Simulation summary

NTa in No. 189, vanadium impurity atoms dissolved, chemical potentials bounded by the elemental phases or spontaneous vacancy formation, competing compounds not considered / r2SCAN meta-GGA (remark: this method missed its lab check; may not be converged with the cell's size; this route is in doubt) / equilibrium activation energy of diffusion by Ta vacancies, from its most stable site (Ta-rich): 6.72 eV / equilibrium activation energy of diffusion by Ta vacancies, from its most stable site (N-rich): 4.02 eV
Ta2N in P-31m, dissolved Sb, rich limits set by the pure elements or spontaneous vacancies, ignoring other compounds / RPBE on r2SCAN geometries (remark: the same calculation in r2SCAN missed its lab check; this route is in doubt) / equilibrium activation energy of diffusion by Ta vacancies, from its most stable site (Ta-rich): 4.96 eV / equilibrium activation energy of diffusion by Ta vacancies, from its most stable site (N-rich): 3.79 eV